{"compound": "NiBiF5", "space_group": "#15", "method": "r2SCAN+U shifted to the HSE06 gap", "photon energy at which the direct absorption coefficient reaches 1 μm⁻¹ [eV]": 5.52, "theoretical onset–gap separation (E_onset − E_gap) [eV]": 0.04, "photon energy at which the direct absorption coefficient reaches 10 μm⁻¹ [eV]": 5.93, "linear absorption coefficient (direct transitions, 589 nm) [per μm]": 0.00, "limiting efficiency of a 0.5-micrometre-thick solar cell based on the direct absorption spectrum [%]": 0.0}
{"compound": "TlK4Br5", "space_group": "#87", "method": "r2SCAN+rVV10 shifted to the HSE06 gap", "photon energy at which the direct absorption coefficient reaches 1 μm⁻¹ [eV]": 4.55, "theoretical onset–gap separation (E_onset − E_gap) [eV]": 0.02, "photon energy at which the direct absorption coefficient reaches 10 μm⁻¹ [eV]": 4.55, "linear absorption coefficient (direct transitions, 589 nm) [per μm]": 0.00, "limiting efficiency of a 0.5-micrometre-thick solar cell based on the direct absorption spectrum [%]": 0.0}
{"compound": "PbBiFeTiO6", "space_group": "Imm2", "method": "r2SCAN+U shifted to the HSE06 gap", "photon energy at which the direct absorption coefficient reaches 1 μm⁻¹ [eV]": 3.60, "theoretical onset–gap separation (E_onset − E_gap) [eV]": 0.81, "photon energy at which the direct absorption coefficient reaches 10 μm⁻¹ [eV]": 4.08, "linear absorption coefficient (direct transitions, 589 nm) [per μm]": 0.00, "limiting efficiency of a 0.5-micrometre-thick solar cell based on the direct absorption spectrum [%]": 0.7}
{"compound": "ordered Ba0.25Sr0.75S", "space_group": "#123", "method": "r2SCAN+rVV10 shifted to the HSE06 gap", "photon energy at which the direct absorption coefficient reaches 1 μm⁻¹ [eV]": 3.43, "theoretical onset–gap separation (E_onset − E_gap) [eV]": 0.16, "photon energy at which the direct absorption coefficient reaches 10 μm⁻¹ [eV]": 4.04, "linear absorption coefficient (direct transitions, 589 nm) [per μm]": 0.00, "limiting efficiency of a 0.5-micrometre-thick solar cell based on the direct absorption spectrum [%]": 1.7}
{"compound": "C8H8Cl2N4Pd", "space_group": "#2", "method": "r2SCAN+rVV10 shifted to the HSE06 gap", "photon energy at which the direct absorption coefficient reaches 1 μm⁻¹ [eV]": 3.86, "theoretical onset–gap separation (E_onset − E_gap) [eV]": 0.22, "photon energy at which the direct absorption coefficient reaches 10 μm⁻¹ [eV]": 4.25, "linear absorption coefficient (direct transitions, 589 nm) [per μm]": 0.00, "limiting efficiency of a 0.5-micrometre-thick solar cell based on the direct absorption spectrum [%]": 0.2}
{"compound": "HgNaIF2", "space_group": "#11", "method": "r2SCAN+rVV10 shifted to the HSE06 gap", "photon energy at which the direct absorption coefficient reaches 1 μm⁻¹ [eV]": 2.96, "theoretical onset–gap separation (E_onset − E_gap) [eV]": 0.16, "photon energy at which the direct absorption coefficient reaches 10 μm⁻¹ [eV]": 4.05, "linear absorption coefficient (direct transitions, 589 nm) [per μm]": 0.00, "limiting efficiency of a 0.5-micrometre-thick solar cell based on the direct absorption spectrum [%]": 5.4}
{"compound": "K2Cm2Ti3O10", "space_group": "I4/mmm", "method": "r2SCAN shifted to the HSE06 gap", "photon energy at which the direct absorption coefficient reaches 1 μm⁻¹ [eV]": 4.02, "theoretical onset–gap separation (E_onset − E_gap) [eV]": 0.56, "photon energy at which the direct absorption coefficient reaches 10 μm⁻¹ [eV]": 4.77, "linear absorption coefficient (direct transitions, 589 nm) [per μm]": 0.00, "limiting efficiency of a 0.5-micrometre-thick solar cell based on the direct absorption spectrum [%]": 0.3}
{"compound": "Ba2SrZn3F12", "space_group": "R-3m", "method": "r2SCAN shifted to the HSE06 gap", "photon energy at which the direct absorption coefficient reaches 1 μm⁻¹ [eV]": 8.26, "theoretical onset–gap separation (E_onset − E_gap) [eV]": 1.26, "photon energy at which the direct absorption coefficient reaches 10 μm⁻¹ [eV]": 8.82, "linear absorption coefficient (direct transitions, 589 nm) [per μm]": 0.00, "limiting efficiency of a 0.5-micrometre-thick solar cell based on the direct absorption spectrum [%]": 0.0}